DFT results

Within HSE06 on r2SCAN geometries, a Zn atom (bonded to 4 O; 3.38 Å from the defect) at interstitial H (charge -1; as H on metal; nearest metals In at 1.9 Å, Zn at 2.1 Å, Ga at 2.1 Å, Zn at 2.3 Å and In at 3.1 Å) in amorphous InGaZnO4 (remark: such values missed their lab check; a learned potential made the glass; usually not the lowest form at this charge) is found to have a QCC C_Q for Zn-67 of 14.0 MHz.